First-principles data

Calculations on an O atom (bonded to 2 Ga and 1 Zn at 1.81 to 1.99 Å) in InGaZnO₄ in a low-density amorphous state at 5.24 g/cm³ (sample 4, generated by quenching, no defect introduced) with DFT (r2SCAN) (remark: such values missed their lab check; a learned potential made the glass) yield a ¹⁷O quadrupole coupling constant (C_Q) of 4.99 MHz and a ηQ of 0.52.